Calculations on the Langmuir–Hinshelwood step H2* + I* → HI* + H* on Si-terminated Mo5Si3(110) with harmonic transition-state theory on optB88-vdW//rev-vdW-DF2 (remark: the same calculation in rev-vdW-DF2 missed its lab check on barriers) yield a log10 of the forward rate constant in s⁻¹ (200 °C, per site at unit coverages) of -5.2, a log10 of the forward rate constant in s⁻¹ (300 °C, per site at unit coverages) of -2.6, a log10 of the forward rate constant in s⁻¹ (400 °C, per site at unit coverages) of -0.8 and a log10 of the backward rate constant in s⁻¹ (300 °C, per site at unit coverages) of 9.9.
Calculations on Tc on Si's site in α-quartz SiO2 (P3221) (charge +1, spin 1, about C2 symmetry, nucleus: Si with 4 O at 1.59 to 1.66 Å, 3.23 Å from the atom with the most spin, mean of 2 alike) with DD-PBE0 on HSE06 geometries (remark: the isotropic part lacks core polarization) yield an isotropic ²⁹Si hyperfine coupling a of -5.10 MHz and an axial ²⁹Si hyperfine coupling b (A∥ = a + 2b) of -0.94 MHz.